Calculated properties

| Compound | Method | Remark | Thermochemical threshold energy at 0 K [eV] |
|---|---|---|---|
| gas-phase ion-pair formation e⁻ + Ti(NMe2)2(OH) → Ti(NMe2)(OH)⁺ + NMe2⁻ + e⁻ | B2GP-PLYP-D3(BJ)//ωB97X-D3(BJ) | not checked against measurements | 9.25 |